Simulation summary

Calculations on GaIn3Mg2O8 (R-3m) (-3.6% biaxial (11-20) strain at constant perpendicular cell length) with MACE-MPA-0 (machine-learned potential) yield a strain-induced change in total energy of 35.08 meV atom⁻¹ and an average in-plane normal stress (+ tensile, − compressive) of -13.63 GPa.
With rigid-ion Morse (force field), we obtain for Al2MgO4 (Cmcm) (uniaxially strained by +0.75% along [100]) a strain-induced change in total energy of 0.630 meV atom⁻¹ and a longitudinal stress in uniaxial tension (+) or compression (−) of 3.125 GPa.
Calculations on ZrPtSn (F-43m) (-1.5% uniaxial strain along [001]) with r2SCAN meta-GGA yield a strain-induced change in total energy of 2.521 meV atom⁻¹ and a longitudinal stress in uniaxial tension (+) or compression (−) of -2.504 GPa.
Calculations on Al2Ga2N5Sc (R3m) (+1% biaxial (0001) strain at constant perpendicular cell length) with r2SCAN meta-GGA yield a strain-induced change in total energy of 3.265 meV atom⁻¹ and an average in-plane normal stress (+ tensile, − compressive) of 4.422 GPa.
With MACE-MPA-0 (machine-learned potential), we obtain for Se3W (Im-3) (biaxial ε∥ = -1%, (001) plane) a strain-induced change in total energy of 1.315 meV atom⁻¹ and an average in-plane normal stress (+ tensile, − compressive) of -1.067 GPa.
With vdW-DF2, we obtain for Si (Ia-3) (+1% biaxial strain in the (111) plane, other dimensions held) a strain-induced change in total energy of 2.207 meV atom⁻¹ and an average in-plane normal stress (+ tensile, − compressive) of 1.685 GPa.
Calculations on Al3P2Sb (P3m1) (uniaxially strained by -0.8% along [11-20]) with mBEEF yield a strain-induced change in total energy of 0.575 meV atom⁻¹ and a longitudinal stress in uniaxial tension (+) or compression (−) of -0.969 GPa.
Calculations on CsCl-type AlPd (biaxial ε∥ = -1.2%, (001) plane) with EAM (force field) yield a strain-induced change in total energy of -2.430 meV atom⁻¹ and an average in-plane normal stress (+ tensile, − compressive) of 1.778 GPa.
Calculations on Ge4MnTi7 (C2/m) (+1.6% biaxial (001) strain at constant perpendicular cell length) with PET-OMAD-S (machine-learned potential) yield a strain-induced change in total energy of 8.366 meV atom⁻¹ and an average in-plane normal stress (+ tensile, − compressive) of 5.318 GPa.
Calculations on 2H-AgAlO2 (+1.5% biaxial (11-20) strain at constant perpendicular cell length) with r2SCAN meta-GGA yield a strain-induced change in total energy of 7.070 meV atom⁻¹ and an average in-plane normal stress (+ tensile, − compressive) of 6.587 GPa.
Calculations on InN4Sc2Y (P4/mmm) (biaxial ε∥ = -1%, (001) plane) with r2SCAN meta-GGA yield a strain-induced change in total energy of 3.397 meV atom⁻¹ and an average in-plane normal stress (+ tensile, − compressive) of -4.123 GPa.
Calculations on Be3S2Se2Zn (R3m) (biaxial ε∥ = -4.5%, (0001) plane) with r2SCAN meta-GGA yield a strain-induced change in total energy of 43.07 meV atom⁻¹ and an average in-plane normal stress (+ tensile, − compressive) of -9.666 GPa.